Calculated properties

| Compound | Space group | Case | Method | Remark | Result | expt. |
|---|---|---|---|---|---|---|
| BaCaAgAu2 | I-4m2, No. 119 | - | MS2 | - | density of states within about 0.2 eV of the Fermi level 0.465 states/eV per atom | - |
| Y3ZnGa3Ge2 | P-62m, No. 189 | - | GGA-PBEsol | - | energy of formation -0.69 eV/atom | - |
| WVGe | P4/nmm | - | GGA-PBEsol | - | density of states within about 0.4 eV of the Fermi level 0.758 states/eV per atom; highest zone-centre vibration of the computed cell 340.3 cm⁻¹ | - |
| VWRhNi | Pmmm, No. 47 | - | DFT-LDA | - | energy of formation -0.20 eV/atom | - |
| Hf4MoPd | P4/mmm, No. 123 | - | GGA-PBEsol | - | density of states within about 0.2 eV of the Fermi level 1.171 states/eV per atom; Drude plasma energy (mean over directions) 4.446 eV; Drude plasma energy (in the basal plane) 4.884 eV; Drude plasma energy (along c) 3.408 eV; resistivity times mean free path, ρλ (mean over directions) 9.217 10⁻¹⁶ Ω m²; resistivity times mean free path, ρλ (in the basal plane) 7.577 10⁻¹⁶ Ω m² | - |
| CaClI | C2/m, No. 12 | -3% [001] uniaxial strain | rVV10 | without LO-TO splitting | top optical phonon 243 cm-1 | - |
| KAu2PSe4 | I222, No. 23 | - | BEEF-vdW | - | hole mass (harmonic mean over directions) 0.729 m_e; shear modulus (Hill average) 4.71 GPa; Young's modulus (Hill average) 12.75 GPa; Poisson's ratio (Hill average) 0.354; longitudinal speed of sound in a polycrystal 1.976 km/s | - |
| YSc2GaN4 | Pmm2 | on the lattice of YIn2GaN4 | HSE | without LO-TO splitting | top optical phonon 620 cm-1 | - |
| CuAgIn2S4 | I-4, No. 82 | - | PET-OMAD-S (machine-learned potential) | - | transverse speed of sound in a polycrystal 1.844 km/s; elastic Debye temperature 220.4 K | - |
| Cd2Zn2Se3Te | Pm, No. 6 | - | DFT-LDA | - | volume 26.0 Å³/atom | - |
| Cr2Ni5Pt | I4/mmm, No. 139 | - | v2-sregTM | doubtful | net moment 0.55 μB/atom | - |
| Y4NbV3Si4 | I-42m, No. 121 | - | r²SCAN | doubtful | energy of formation -0.66 eV/atom | - |
| SrCuSi | P63/mmc | - | BEEF-vdW | - | computed band gap 0.00 eV | - |
| La2PbSnO6 | R-3, No. 148 | - | HSE | - | computed smallest direct gap 4.014 eV | - |
| InSb-IV | Cmcm | -1.2% uniaxial strain along [001] | GGA-PBEsol | - | lattice constant a 6.019 Å; lattice constant b 6.265 Å; lattice constant c 17.07 Å; density 7.322 g/cm³; mean distance to the nearest neighbour 2.993 Å; shortest distance from In to its first shell of neighbours 3.010 Å | unstrained InSb (zinc blende, F-43m): density 5.789 g/cm³ |
| TiGeO4 | I-4m2, No. 119 | -1.2% (110) biaxial strain | r2SCAN+D3(BJ) | - | computed smallest direct gap 3.024 eV | - |
| WMo2Ni | I4/mmm, No. 139 | - | OFR2 | - | volume 14.4 Å³/atom | - |
| Na2CaSnSTe3 | Cm | +1% biaxial strain in the (100) plane | HSE | - | computed band gap 1.83 eV | - |
| Ni2SnSb | P-6m2, No. 187 | +1.2% (0001) biaxial strain | DFT-LDA | - | density of states within about 0.2 eV of the Fermi level 0.511 states/eV per atom; mean Fermi velocity 6.431 10⁵ m/s | - |
| KAg2Sb | Fm-3m, No. 225 | - | GGA-PBEsol | without LO-TO splitting | top optical phonon 184 cm-1 | - |
| Hf3TiC2N2 | Cmmm | - | DFT-LDA | - | volume 11.1 Å³/atom | - |
| AgCd2InS4 | I-42m, No. 121 | - | SevenNet-l3i5+D3(BJ) (machine-learned potential) | - | shear modulus (Hill average) 13.49 GPa; Young's modulus (Hill average) 37.63 GPa; elastic constant C11 69.87 GPa; elastic constant C12 55.07 GPa; elastic constant C13 54.27 GPa; elastic constant C33 68.83 GPa | - |
| In4TeSeS2 | R3m, No. 160 | - | r2SCAN+D3(BJ) | - | hole mass (harmonic mean over directions) 0.347 m_e | - |
| Zn2SSe | P3m1, No. 156 | at p = 2 GPa | r²SCAN | - | volume 20.6 Å³/atom | - |